DFT results

formula; space group; case; functional; result
IrLuSi; Pnma, no. 62; hole carriers; HSE06 + spin-orbit coupling; "Seebeck coefficient α for a doping density of 1e+18/cm³ at 600 K -12 μV K⁻¹; Seebeck coefficient α for a doping density of 1e+19/cm³ at 600 K -12 μV K⁻¹; Seebeck coefficient α for a doping density of 1e+20/cm³ at 600 K -11 μV K⁻¹; Seebeck coefficient α for a doping density of 1e+21/cm³ at 600 K 0 μV K⁻¹"
LaRbS₂; R3̄m, no. 166; hole carriers; r²SCAN + spin-orbit coupling; "max. power factor/τ (T = 300 K) 21 ×10¹⁰ W/(m K² s); max. power factor/τ (T = 600 K) 39 ×10¹⁰ W/(m K² s); max. power factor/τ (T = 900 K) 47 ×10¹⁰ W/(m K² s)"
Ag3O; P-31m; -; r2SCAN; "√⟨u²⟩ per Cartesian component for Ag at 298 K 0.105 angstrom; √⟨u²⟩ per Cartesian component for O at 298 K 0.108 angstrom"
Ag₂CuPTe₄; I4̄, no. 82; at 300 K; r²SCAN+rVV10; "lattice component of thermal conductivity (κl) 0.52 W/m·K; lattice thermal conductivity κ_pure of isotopically pure material 0.52 W/m·K; lattice contribution to the thermal conductivity with 100 nm grains 0.46 W/m·K; phonon thermal diffusivity 0.37 mm²/s; volumetric specific heat at constant volume 1.41 MJ/(m³ K); heat-capacity-weighted anharmonic phonon linewidth as a percentage of frequency 6.8"